HISS+SOC predicts that NbRu3B (Pm-3m, No. 221) (remark: without LO-TO splitting) has a highest optical phonon frequency at Γ of 705 cm-1. PBEsol predicts that Na2ZnSiSe2S2 (C2, No. 5) has a bulk modulus K of 29 GPa. PBEsol gives Ge3Si2 (R-3m, No. 166) an average volume per atom of 21.6 Å³/atom. TASK gives Au3Tl2InO6 (C2/m, No. 12) a calculated band gap of 0.00 eV. PET-MAD-S 1.6+D3(BJ) (machine-learned potential) gives CsRbLi4P2 (Pmm2, No. 25) an E_f of -0.67 eV per atom. B1WC predicts that CeOHI (R-3m, No. 166) has a calculated Eg^dir of 1.682 eV. r2SCAN predicts that GaSbO4 (F-43m, No. 216) (remark: doubtful) has a hole effective mass mh* harmonically averaged over directions of 2.577 m_0. r2SCAN predicts that α-AlF3 (R-3c) has a calculated density of 3.260 g/cm³, a mean nearest-neighbour (NN) spacing of 1.801 Å, a lattice parameter a of 4.874 Å, a c-axis lattice parameter of 12.48 Å and an average distance between F and its 2 nearest neighbours of 1.801 Å. In the lab, AlF3 (R-3c) shows a density of 3.07 g/cm³ (288 to 298 K) and a = 4.925, c = 12.448 Å (VF3 type). r2SCAN+rVV10 gives NbNiCu2 (P4mm, No. 99) a N(E) within ~0.2 eV of EF of 0.524 states/eV per atom and a Fermi velocity averaged over the Fermi surface of 4.566 10⁵ m/s. HSE06 gives CdAl2GeN4 (I-42m, No. 121) (remark: doubtful) a hole effective mass mh* harmonically averaged over directions of 2.101 m_0. PBEsol gives BaSrTi2O6 (Fm-3m, No. 225) an average volume per atom of 12.2 Å³/atom. vdW-DF-cx gives TaWMoN3 (R3, No. 146) (remark: doubtful: it includes the strain energy of another functional's geometry) an E_f of -0.76 eV per atom. r2SCAN predicts that MgScNO (P4/mmm, No. 123) (remark: doubtful: two programs disagree under PBEsol) has a relative permittivity εr (electronic contribution, averaged over directions) of 6.193 and a long-wavelength index of refraction (isotropic average) of 2.489. PBEsol predicts that GaAlB2N4 (Cm) has an E_f of -0.93 eV per atom. PBEsol gives BaCaZn2Ge2 (P-3m1, No. 164) a N(E) within ~0.2 eV of EF of 0.197 states/eV per atom, a GH of 36.02 GPa, a VRH Young's modulus of 86.80 GPa, a second-order elastic constant C11 of 125.8 GPa, a second-order elastic constant C12 of 24.09 GPa and a second-order elastic constant C13 of 32.66 GPa. PET-OMAD-S+D3(BJ) (machine-learned potential) predicts that Sb4Se4TeS (P2/m, No. 10) has a bulk modulus K of 50 GPa.